Simulation summary

Task: estimate the DD-PBE0 on HSE06 geometries result for the O–O complex (O_N–O_N) in w-aluminium nitride (charge +1, spin 1/2, about Cs symmetry, nucleus: Al with 2 N at 1.88 to 1.91 Å and 2 O at 1.99 to 2.00 Å, with the most spin) (remark: this charge is never the stable one).
Answer: aluminum-27 nuclear quadrupole coupling eQV_zz/h 13.2 MHz and local spin population from Voronoi analysis 0.263 electrons